formula & symmetry & functional & result \\
\hline
CaAu$_{10}$Al$_{2}$ & Fmmm & r2SCAN & number of 5d electrons per gold atom in filled states 9.7; occupied Au 5d band center relative to the Fermi level -4.75 eV; number of 3p electrons per aluminum atom in filled states 2.6; occupied Al 3p band center relative to the Fermi level -4.68 eV \\
LiMg(NH$_{3}$)$_{2}$(BH$_{4}$)$_{3}$ & P6$_{3}$/m & r2SCAN & E above hull 0.0 meV/atom; cohesive energy of the solid 3.29 eV atom⁻¹; ρ 0.89 g/cm^3 \\